Calculated properties

| Crystal | Symmetry | Functional | Remark | Effective mass of electrons [mₑ] |
|---|---|---|---|---|
| HgSbO2F | P21/m | DFT (LDA) | - | 1.11 |
| HfZrN2O | I4mm | MS0 | doubtful | 0.35 |
| MgB2Se2S2 | Cm | DFT-r2SCAN | - | 0.55 |
| As2S2Te | R3m | r2SCAN+SOC | - | 0.45 |
| BaSbO3 | C2/m | DFT-PBEsol | doubtful | 0.28 |
| ordered CdSiP0.5SbAs0.5 | C2 | HISS+SOC | - | 0.15 |
| Sr4SbPBr2 | I-4m2 | DFT (LDA) | - | 0.34 |
| Pb5ZnS6 | P-3m1 | DFT-r2SCAN | - | 0.28 |
| NaLi2AgSr2S4 | Cm | DFT-r2SCAN | - | 0.30 |
| In5P3S3 | Pmm2 | DFT-r2SCAN | - | 0.15 |
| LiTiPtTl | F-43m | LMBJ | - | 2.60 |
| CaPdP2O6 | R3 | DFT-r2SCAN | - | 0.68 |
| ordered Ga0.5Al0.5BAs2 | Amm2 | vdW-DF2 | - | 0.06 |
| Mg2TaN3 | C2/c | DFT-r2SCAN | - | 0.61 |
| CsKCdS2 | P3m1 | DFT-r2SCAN | - | 0.25 |
| Ga2SSe2 | Imm2 | DFT-PBEsol | - | 0.15 |